When O6ScSr2Ta in I4/m is calculated with DFT (PBEsol), the formation energy per atom is -3.3 eV/atom. When ScCo2Pb in Fm-3m is calculated with HSE06 hybrid DFT (remark: doubtful), the frequency of the lowest Γ-point optical mode (negative values denote imaginary frequencies) is 140.6 1/cm. We ran rVV10 on BiS4Sb3SeTe in Cm and found that its directionally averaged hole effective mass (harmonic mean) is 0.622 m0, its arithmetic mean of the Voigt and Reuss shear moduli is 19.74 GPa, its Hill-averaged Young's modulus is 49.24 GPa, its maximum phonon frequency at Γ (simulation cell) is 241.8 1/cm, its enthalpy of mixing ΔH_mix from the Cm end members BiSb3S4Te2 and BiSb3S4Se2 is 2.611 meV/atom and its Poisson's ratio (Voigt–Reuss–Hill average) is 0.247. We ran DFT (PBEsol) on CoIn2O8Rh in P-1 (remark: doubtful) and found that its isotropic aggregate VS is 3.325 km s⁻¹ and its ΘD (elastic) is 496.6 K. We ran DFT (PBEsol) on IrPS in P213 and found that its frequency of the lowest Γ-point optical mode (negative values denote imaginary frequencies) is 138.7 1/cm, its mean high-frequency relative permittivity is 14.40, its n_avg (long-wavelength limit, mean over directions) is 3.795 and its optical anisotropy Δn (ne − no) is 0.000. We ran r2SCAN meta-GGA on Cd3MgSeTe3 in Amm2 and found that its formation energy per atom is -0.7 eV/atom. When cobalt monoboride in Pnma (+3% (010) biaxial strain, out-of-plane dimension fixed) is calculated with PBEsol+DMFT, the theoretical energy gap is 0.0 eV. Experimentally, unstrained CoB (Pnma) has a band gap of 0 eV (a metal, no gap). When Al2BP3 in I-4m2 (+6.75% shear deformation between [110] and [001]) is calculated with r2SCAN meta-GGA, the theoretical lowest direct bandgap is 1.229 eV. When BrCl3K2Pd in Amm2 is calculated with HSE06 hybrid DFT, the maximum phonon frequency at Γ (simulation cell) is 326.6 1/cm. When rhombohedral cadmium metastannate (+1.5% uniaxial strain parallel to [11-20]) is calculated with evGW0@r2SCAN, the theoretical energy gap is 2.6 eV. As measured, unstrained CdSnO3 (ilmenite, R-3) has a band gap of 3.07 eV. We ran vdW-DF-cx on Al4N3P in Pm (biaxial ε∥ = +1.5%, (001) plane) and found that its theoretical energy gap is 0.6 eV. We ran HSEsol+SOC on BaCaAs2 in P-6m2 and found that its average volume per atom is 31 Å3/atom. When GeSi in P3m1 (biaxial ε∥ = +1.5%, (0001) plane) is calculated with r2SCAN meta-GGA, the out-of-plane strain normal to (0001) is -0.446 %. When MgScCuAg3 in R3m is calculated with r2SCAN+D3(BJ)-ATM+SOC, the density of states within about 0.4 eV of the Fermi energy is 0.492 states/eV per atom and the enthalpy of mixing ΔH_mix from the F-43m end members MgScCu4 and MgScAg4 is 31.19 meV/atom. When TaTi2W5 in C2/m (biaxial ε∥ = +4.5%, (001) plane) is calculated with r2SCAN meta-GGA, the theoretical energy gap is 0.0 eV. We ran DFT (PBEsol) on Cl6LiNa2Rh in R3 (+1.6% uniaxial strain parallel to [0001]) and found that its frequency of the lowest Γ-point optical mode (negative values denote imaginary frequencies) is 58.79 1/cm, its mean high-frequency relative permittivity is 3.092, its n_avg (long-wavelength limit, mean over directions) is 1.758 and its optical anisotropy Δn (ne − no) is -0.156.